First-principles data

calcite-type gallium borate by HSE06 hybrid DFT → minimum vertical separation between the two lowest conduction bands near the CBM (HSE06, up to 5 eV) 2.19 eV
AlInO₃ in P6₃/mmc by HSE06 hybrid DFT → minimum vertical separation between the two lowest conduction bands near the CBM (HSE06, up to 5 eV) 1.47 eV
ZrSn2O6 in P42/mnm by HSE06 hybrid DFT → minimum vertical separation between the two lowest conduction bands near the CBM (HSE06, up to 5 eV) 0.44 eV
GaInN₂ in Pmc2₁ by HSE06 hybrid DFT → minimum vertical separation between the two lowest conduction bands near the CBM (HSE06, up to 5 eV) 2.85 eV
B₂HoO₆Sc in R3̄ by HSE06 hybrid DFT (remark: without spin-orbit coupling) → minimum vertical separation between the two lowest conduction bands near the CBM (HSE06, up to 5 eV) 0.38 eV
InO₉Ta₃ in C2/c by HSE06 hybrid DFT → minimum vertical separation between the two lowest conduction bands near the CBM (HSE06, up to 5 eV) 0.16 eV
dolomite-type B₂O₆SnSr in R3̄ by HSE06 hybrid DFT → minimum vertical separation between the two lowest conduction bands near the CBM (HSE06, up to 5 eV) 2.60 eV
Ba₃O₆Sn₂Sr in P3̄m1 by HSE06 hybrid DFT → minimum vertical separation between the two lowest conduction bands near the CBM (HSE06, up to 5 eV) 1.89 eV
MgGa2SiN4 in I-42m by HSE06 hybrid DFT → minimum vertical separation between the two lowest conduction bands near the CBM (HSE06, up to 5 eV) 0.40 eV
AlBi₃O₆ in Cmc2₁ by HSE06 hybrid DFT → minimum vertical separation between the two lowest conduction bands near the CBM (HSE06, up to 5 eV) 0.28 eV
IrO₉P₃ in P1̄ by HSE06 hybrid DFT → minimum vertical separation between the two lowest conduction bands near the CBM (HSE06, up to 5 eV) 0.11 eV
PrGaO3 in Pnma by HSE06 hybrid DFT (remark: without spin-orbit coupling) → minimum vertical separation between the two lowest conduction bands near the CBM (HSE06, up to 5 eV) 0.57 eV
Ga₃N₃OZn in P1 by HSE06 hybrid DFT → minimum vertical separation between the two lowest conduction bands near the CBM (HSE06, up to 5 eV) 1.89 eV
BaTi₂O₅ (barium dititanate) in Pnma by HSE06 hybrid DFT → minimum vertical separation between the two lowest conduction bands near the CBM (HSE06, up to 5 eV) 0.00 eV
BiNb₃O₉ in P2₁/m, carriers: electrons by HSE06 hybrid DFT → minimum vertical separation between the two lowest conduction bands near the CBM (HSE06, up to 5 eV) 0.06 eV
AlGa₃N₄ in Cm by HSE06 hybrid DFT → minimum vertical separation between the two lowest conduction bands near the CBM (HSE06, up to 5 eV) 1.90 eV
O₂₀Sb₁₂Sn in I23 by HSE06 hybrid DFT → minimum vertical separation between the two lowest conduction bands near the CBM (HSE06, up to 5 eV) 0.20 eV
RaCaTi2O6 in P4/mmm by HSE06 hybrid DFT → minimum vertical separation between the two lowest conduction bands near the CBM (HSE06, up to 5 eV) 0.00 eV
AlGaN₂ in Pna2₁ by HSE06 hybrid DFT → minimum vertical separation between the two lowest conduction bands near the CBM (HSE06, up to 5 eV) 2.20 eV